* CsCl-type TlBr: MS2 hole conductivity effective mass (directional harmonic mean) 0.354 m0; vs measured: hole mass = 0.7 m_e (cubic, polaron)
* In1 Na1 O2 in #166: PBE electron effective mass m* 0.27 m0